{"formula": "amorphous Ge17Se59Si24", "xc": "r²SCAN", "remark": "a learned potential made the glass", "static dielectric constant ε_0": 9.14}
{"formula": "amorphous Si0.89Ba0.11O1.89", "xc": "r²SCAN", "remark": "a learned potential made the glass", "static dielectric constant ε_0": 5.22}
{"formula": "amorphous Zr0.61Ta0.26La0.13O2.065", "xc": "r²SCAN", "remark": "a learned potential made the glass", "static dielectric constant ε_0": 23.1}
{"formula": "amorphous As20Ge48Te32", "xc": "r2SCAN with HSE06's shift", "remark": "a learned potential made the glass", "optical constant n at 1550 nm": 4.633}
{"formula": "amorphous LaLuOxNy (La:Lu = 50:50, O:N = 87:13)", "xc": "r2SCAN with HSE06's shift", "remark": "a learned potential made the glass", "calculated Tauc bandgap E_g [eV]": 3.54, "optical constant n at 633 nm": 2.159}
{"formula": "amorphous Y47Si39Zr14 oxynitride with 5% N", "xc": "r2SCAN with HSE06's shift", "remark": "a learned potential made the glass", "calculated Tauc bandgap E_g [eV]": 5.00, "optical constant n at 633 nm": 1.857}
{"formula": "amorphous Hf0.45Ti0.24La0.23Al0.08O1.845", "xc": "r²SCAN", "remark": "a learned potential made the glass", "static dielectric constant ε_0": 23.2}
{"formula": "amorphous Co56B24Zr11Hf9", "xc": "r²SCAN", "remark": "a learned potential made the glass", "density [g/cm3]": 8.872, "average bond length d_avg [Å]": 2.519, "energy of formation [eV atom⁻¹]": -0.183}
{"formula": "amorphous Al0.82Y0.18O1.5", "xc": "r2SCAN with HSE06's shift", "remark": "a learned potential made the glass", "calculated Tauc bandgap E_g [eV]": 5.72, "optical constant n at 633 nm": 1.735}
{"formula": "amorphous Ge30Se55Te15", "xc": "r²SCAN", "remark": "a learned potential made the glass", "static dielectric constant ε_0": 10.5}
{"formula": "amorphous SiYBOxNy (Si:Y:B = 58:28:14, O:N = 52:48)", "xc": "r2SCAN with HSE06's shift", "remark": "a learned potential made the glass", "calculated Tauc bandgap E_g [eV]": 4.75, "optical constant n at 633 nm": 1.899}
{"formula": "amorphous Ge14Sn15Te71", "xc": "r2SCAN with HSE06's shift", "remark": "a learned potential made the glass; this method failed a lab check: Tauc gap, between like materials", "calculated Tauc bandgap E_g [eV]": 0.368}
{"formula": "amorphous Ti0.59Hf0.21Sr0.13Ta0.07O1.905", "xc": "r²SCAN", "remark": "a learned potential made the glass", "static dielectric constant ε_0": 20.9}
{"formula": "amorphous SiMgOxNy (Si:Mg = 83:17, O:N = 81:19)", "xc": "r²SCAN", "remark": "a learned potential made the glass", "static dielectric constant ε_0": 5.69}
{"formula": "amorphous Si44Te56", "xc": "r²SCAN", "remark": "a learned potential made the glass", "static dielectric constant ε_0": 10.8}
{"formula": "amorphous Ga26Ge6Se62Si6", "xc": "r2SCAN with HSE06's shift", "remark": "a learned potential made the glass", "optical constant n at 1550 nm": 2.436}